Calculations on the gas-phase reaction La(hfac)3 → La(hfac)2 + hfac (hfac: hexafluoroacetylacetonato) with ωB97M(2)//PBE0-D3(BJ) (remark: not checked against measurements) yield a bond dissociation enthalpy at 298 K of 472.1 kJ/mol.
With PBE0-D3(BJ), we obtain for the gas-phase reaction Ta(NEt)Br3 → Ta(NEt)Br2 + Br a bond dissociation enthalpy at 298 K of 406.2 kJ/mol and a reaction entropy at 298 K and 1 bar of 149 J/(mol K).
Calculations on the gas-phase reaction Cu(acac)(thf) → Cu(acac) + THF (acac: acetylacetonato, thf: tetrahydrofuran) with PBE0-D3(BJ) (remark: this method missed its lab check) yield a bond dissociation enthalpy at 298 K of 79.3 kJ/mol and a reaction entropy at 298 K and 1 bar of 153 J/(mol K).
Calculations on the gas-phase reaction Cu(hfac)(py) → Cu(hfac) + pyridine (hfac: hexafluoroacetylacetonato, py: pyridine) with ωB97M(2)//PBE0-D3(BJ) (remark: this method missed its lab check) yield a bond dissociation enthalpy at 298 K of 166.9 kJ/mol.
Calculations on the gas-phase reaction GeCl2(NMe2)2 → GeCl2(NMe2) + NMe2 with r²SCAN-D4//PBE0-D3(BJ) (remark: not checked against measurements) yield a bond dissociation enthalpy at 298 K of 253.1 kJ/mol.
Calculations on the gas-phase reaction AlH2Br → AlHBr + H with r²SCAN-D4//PBE0-D3(BJ) (remark: not checked against measurements) yield a bond dissociation enthalpy at 298 K of 330.9 kJ/mol.
With ωB97M-V//PBE0-D3(BJ), we obtain for the gas-phase reaction Ir(EtCp)(cod) → Ir(EtCp) + cod (cod: 1,5-cyclooctadiene) (remark: not checked against measurements) a bond dissociation enthalpy at 298 K of 489.3 kJ/mol, a Gibbs energy of reaction at 298 K and 1 bar of 417 kJ/mol, a Gibbs energy of reaction at 500 K and 1 bar of 367 kJ/mol and a Gibbs energy of reaction at 700 K and 1 bar of 318 kJ/mol.
Calculations on the gas-phase reaction ZrF3(OH) → ZrF2(OH) + F with ωB97M-V//PBE0-D3(BJ) (remark: not checked against measurements) yield a bond dissociation enthalpy at 298 K of 651.3 kJ/mol, a Gibbs energy of reaction at 298 K and 1 bar of 609 kJ/mol, a Gibbs energy of reaction at 500 K and 1 bar of 581 kJ/mol and a Gibbs energy of reaction at 700 K and 1 bar of 553 kJ/mol.
With ωB97M-V//PBE0-D3(BJ), we obtain for the gas-phase reaction BCl2(NCO) → BCl2 + NCO (remark: not checked against measurements) a bond dissociation enthalpy at 298 K of 558.2 kJ/mol, a Gibbs energy of reaction at 298 K and 1 bar of 510 kJ/mol, a Gibbs energy of reaction at 500 K and 1 bar of 475 kJ/mol and a Gibbs energy of reaction at 700 K and 1 bar of 441 kJ/mol.
Calculations on the gas-phase reaction ZnMe(OSiH3) → ZnMe + OSiH3 with PBE0-D3(BJ) (remark: not checked against measurements) yield a bond dissociation enthalpy at 298 K of 433.7 kJ/mol and a reaction entropy at 298 K and 1 bar of 137 J/(mol K).
With r²SCAN-D4//PBE0-D3(BJ), we obtain for the gas-phase reaction BH2(OtBu) → BH(OtBu) + H (remark: not checked against measurements) a bond dissociation enthalpy at 298 K of 409.3 kJ/mol.
With CCSD(T)//PBE0-D3(BJ), we obtain for the gas-phase reaction BH3(PMe3) → BH3 + PMe3 a bond dissociation enthalpy at 298 K of 156.2 kJ/mol.
Calculations on the gas-phase reaction ZnH(SiH3) → ZnH + SiH3 with ωB97M(2)//PBE0-D3(BJ) yield a bond dissociation enthalpy at 298 K of 291.2 kJ/mol.
With PBE0-D3(BJ), we obtain for the gas-phase reaction SnMe3(OCH2CF3) → SnMe3 + OCH2CF3 (remark: not checked against measurements) a bond dissociation enthalpy at 298 K of 345.7 kJ/mol and a reaction entropy at 298 K and 1 bar of 183 J/(mol K).
Calculations on the gas-phase reaction CaF2 → CaF + F with ωB97M-V//PBE0-D3(BJ) (remark: not checked against measurements) yield a bond dissociation enthalpy at 298 K of 589.5 kJ/mol, a Gibbs energy of reaction at 298 K and 1 bar of 556 kJ/mol, a Gibbs energy of reaction at 500 K and 1 bar of 532 kJ/mol and a Gibbs energy of reaction at 700 K and 1 bar of 507 kJ/mol.
With r²SCAN-D4//PBE0-D3(BJ), we obtain for the gas-phase reaction AlBr3(NH2Me) → AlBr3 + MeNH2 (remark: this method missed its lab check) a bond dissociation enthalpy at 298 K of 168.6 kJ/mol.
Calculations on the gas-phase reaction Ni(tfac)2 → Ni(tfac) + tfac (tfac: trifluoroacetylacetonato) with ωB97M(2)//PBE0-D3(BJ) (remark: not checked against measurements; a ground state's spin is unsure) yield a bond dissociation enthalpy at 298 K of 375.1 kJ/mol.
Calculations on the gas-phase reaction BI → B + I with r²SCAN-D4//PBE0-D3(BJ) (remark: not checked against measurements) yield a bond dissociation enthalpy at 298 K of 333.8 kJ/mol.
With PBE0-D3(BJ), we obtain for the gas-phase reaction Sn(NMe2) → Sn + NMe2 (remark: not checked against measurements; spin-orbit coupling is treated only roughly) a bond dissociation enthalpy at 298 K of 226.3 kJ/mol and a reaction entropy at 298 K and 1 bar of 123 J/(mol K).
Calculations on the gas-phase reaction Ge(C5Me5)2 → Ge(C5Me5) + C5Me5 with ωB97M-V//PBE0-D3(BJ) (remark: not checked against measurements) yield a bond dissociation enthalpy at 298 K of 241.6 kJ/mol, a Gibbs energy of reaction at 298 K and 1 bar of 176 kJ/mol, a Gibbs energy of reaction at 500 K and 1 bar of 127 kJ/mol and a Gibbs energy of reaction at 700 K and 1 bar of 78 kJ/mol.
Calculations on the gas-phase reaction BMe2(Me-amd) → BMe(Me-amd) + Me (Me-amd: N,N'-dimethylacetamidinato) with PBE0-D3(BJ) (remark: not checked against measurements) yield a bond dissociation enthalpy at 298 K of 326.1 kJ/mol and a reaction entropy at 298 K and 1 bar of 168 J/(mol K).
With ωB97M-V//PBE0-D3(BJ), we obtain for the gas-phase reaction ScCp2(nPr) → ScCp2 + nPr (remark: not checked against measurements) a bond dissociation enthalpy at 298 K of 249.6 kJ/mol, a Gibbs energy of reaction at 298 K and 1 bar of 185 kJ/mol, a Gibbs energy of reaction at 500 K and 1 bar of 142 kJ/mol and a Gibbs energy of reaction at 700 K and 1 bar of 100 kJ/mol.
Calculations on the gas-phase reaction As(CF3)3 → As(CF3)2 + CF3 with ωB97M-V//PBE0-D3(BJ) yield a bond dissociation enthalpy at 298 K of 258.0 kJ/mol, a Gibbs energy of reaction at 298 K and 1 bar of 199 kJ/mol, a Gibbs energy of reaction at 500 K and 1 bar of 158 kJ/mol and a Gibbs energy of reaction at 700 K and 1 bar of 117 kJ/mol.
Calculations on the gas-phase reaction SiMe3(NMe2) → SiMe3 + NMe2 with CCSD(T)//PBE0-D3(BJ) (remark: not checked against measurements) yield a bond dissociation enthalpy at 298 K of 399.9 kJ/mol.